We ran RPBE on the fcc Ir(111)/Ir(111) interface with 12.1 × 10¹⁴ B atoms/cm² between the two sides (listed from the bottom up, close-packed rows parallel, the two leads twinned) (remark: the same calculation in r2SCAN missed its lab check; an idealized interface) and found that its minimum work of separation is 3.72 J/m².
We ran RPBE on the Σ25 (534)[11-2] symmetric tilt grain boundary in rock-salt TiN (remark: not checked against measurements) and found that its work of separation per unit area is 2.50 J/m².
When the Σ3 (110) twist grain boundary in rock-salt ZrN is calculated with RPBE (remark: not checked against measurements), the work of separation per unit area is 2.33 J/m².
We ran GGA-PBEsol on the Σ15 (5-12)[11-2] symmetric tilt grain boundary in CsCl-type IrAl (remark: not checked against measurements) and found that its work of separation per unit area is 3.76 J/m².
We ran GGA-PBEsol on the Σ5 (310)[001] symmetric tilt grain boundary in bcc W (remark: not checked against measurements) and found that its work of separation per unit area is 5.93 J/m².
When the [1$\bar{1}$0]-axis Σ11 (332) symmetric tilt CSL boundary in Ag (fcc) is calculated with r2SCAN meta-GGA (remark: not checked against measurements), the work of separation per unit area is 1.55 J/m².
We ran HSE06 hybrid DFT on the Σ75 (7-51)[11-2] symmetric tilt grain boundary in rock-salt MgO (remark: not checked against measurements) and found that its work of separation per unit area is 1.71 J/m².
We ran GGA-PBEsol on Σ3 (55$\bar{1}$)/(117)[1$\bar{1}$0] ATGB in fcc Al (remark: not checked against measurements) and found that its work of separation per unit area is 1.98 J/m².
When the Σ7 (321)[-111] symmetric tilt grain boundary in diamond-cubic Si is calculated with r2SCAN meta-GGA (remark: not checked against measurements), the work of separation per unit area is 2.62 J/m².
When the Σ53 (6-41)[11-2] symmetric tilt grain boundary in bcc Mo is calculated with r2SCAN meta-GGA (remark: not checked against measurements), the work of separation per unit area is 4.40 J/m².
When the Σ7 (21-30)[0001] symmetric tilt grain boundary in AlB2-type TiB2 is calculated with RPBE (remark: not checked against measurements), the work of separation per unit area is 5.15 J/m².
When the Σ33 (441)[1-10] symmetric tilt grain boundary in CsCl-type RhAl is calculated with RPBE (remark: not checked against measurements), the work of separation per unit area is 2.30 J/m².
When the fcc Cu(001)/Cu(001) interface with 7 × 10¹⁴ N atoms/cm² between the two sides (listed from the bottom up, close-packed rows parallel) is calculated with r2SCAN meta-GGA (remark: this method missed its lab check; an idealized interface), the minimum work of separation is 1.86 J/m².
We ran r2SCAN meta-GGA on the Σ11 (554)/(-1-18)[1-10] asymmetric tilt grain boundary in bcc Ta (remark: not checked against measurements; may depend on the cell's size) and found that its work of separation per unit area is 4.30 J/m².
When the Σ5 (430)/(100)[001] asymmetric tilt grain boundary in fluorite CoSi2 is calculated with r2SCAN meta-GGA (remark: not checked against measurements; may include another fault beside the boundary; a lower structure may exist), the work of separation per unit area is 3.20 J/m².
We ran r2SCAN meta-GGA on the Σ7 (321)[-111] symmetric tilt grain boundary in bcc Fe (remark: not checked against measurements; r2SCAN probably overstates its magnetism) and found that its work of separation per unit area is 3.98 J/m².
When the (110) twin boundary in MnP-type NiSi is calculated with GGA-PBEsol (remark: not checked against measurements), the work of separation per unit area is 3.63 J/m².
We ran r2SCAN meta-GGA on the Σ11 (332)[1-10] symmetric tilt grain boundary in diamond-cubic Ge (remark: not checked against measurements; may not be converged; may depend on the cell's size) and found that its work of separation per unit area is 2.08 J/m².
When 28.1 O atoms per nm² between two hcp Ru(0001) crystals (listed from the bottom up, close-packed rows parallel) is calculated with GGA-PBEsol (remark: the same calculation in r2SCAN missed its lab check; an idealized interface; a small or negative work is unsure; a lower structure may exist), the minimum work of separation is 0.00 J/m².
We ran RPBE on the Σ31 (7-32)[11-2] symmetric tilt grain boundary in bcc Nb (remark: not checked against measurements) and found that its work of separation per unit area is 3.41 J/m².
We ran r2SCAN meta-GGA on the Σ5 (210)[001] symmetric tilt grain boundary in rock-salt HfN (remark: not checked against measurements) and found that its work of separation per unit area is 2.78 J/m².
We ran RPBE on the (11$\bar{2}$4) symmetric tilt boundary about the [1$\bar{1}$00] axis in hexagonal close-packed Os (remark: not checked against measurements) and found that its work of separation per unit area is 5.03 J/m².
We ran GGA-PBEsol on the Ti-terminated C49 TiSi2(010) / 8 F atoms per nm² / Si2-terminated C49 TiSi2(010) junction (listed from the bottom up, close-packed rows parallel) (remark: the same calculation in r2SCAN missed its lab check; an idealized interface; the parted faces rebuild) and found that its minimum work of separation is 1.06 J/m².
We ran r2SCAN meta-GGA on a layer of oxygen (2.8 atoms/nm²) sandwiched between two (110) surfaces of C11b-type WSi$_{2}$ (listed from the bottom up, close-packed rows parallel) (remark: this method missed its lab check; an idealized interface; a lower structure may exist) and found that its minimum work of separation is 3.38 J/m².
When the (30$\bar{3}$4) TB in WC-type MoP is calculated with r2SCAN meta-GGA (remark: not checked against measurements), the work of separation per unit area is 3.16 J/m².
When the (22$\bar{4}$3) symmetric tilt boundary about the [1$\bar{1}$00] axis in hexagonal close-packed Ti is calculated with GGA-PBEsol (remark: not checked against measurements; the boundary is a wide layer), the work of separation per unit area is 3.92 J/m².
We ran r2SCAN meta-GGA on the bcc Mo(110) / 7.1 C atoms per nm² / bcc W(110) junction (listed from the bottom up, strained by up to 0.3%, close-packed rows parallel) (remark: this method missed its lab check; an idealized interface; a lower structure may exist) and found that its minimum work of separation is 5.15 J/m².
We ran GGA-PBEsol on the symmetric Σ9 [1$\bar{1}$0] tilt grain boundary with (221) boundary plane in fcc Au (remark: not checked against measurements) and found that its work of separation per unit area is 1.81 J/m².
When the Σ57 (227)[1-10] symmetric tilt grain boundary in CsCl-type RuAl is calculated with r2SCAN meta-GGA (remark: not checked against measurements), the work of separation per unit area is 3.64 J/m².
We ran r2SCAN meta-GGA on the C11b MoSi$_{2}$ (221)[1$\bar{1}$0] symmetric tilt grain boundary (remark: not checked against measurements) and found that its work of separation per unit area is 3.06 J/m².
We ran GGA-PBEsol on the (30$\bar{3}$1) TB in WC-type TaN (remark: not checked against measurements; the cut leaves faces that lie above the crystal's plain ones) and found that its work of separation per unit area is 4.12 J/m².
When the (-211) twin boundary in monoclinic HfO2 is calculated with HSE06 hybrid DFT (remark: not checked against measurements), the work of separation per unit area is 1.43 J/m².